Within PET-OMAD-S+D3(BJ) (machine-learned potential), TiSn2S3Se3 (P3m1) is found to have an elastic constant C44 of 17.02 GPa and a Poisson's ratio (Hill average) of 0.255.
Ag2ZnI4 (silver zinc iodide) (I-4) was studied in SevenNet-0 (machine-learned potential), where its elastic constant C44 equals 6.81 GPa, its Poisson's ratio (Hill average) equals 0.295, its longitudinal speed of sound in a polycrystal equals 1.948 km/s, its transverse speed of sound in a polycrystal equals 1.050 km/s and its elastic Debye temperature equals 104.2 K.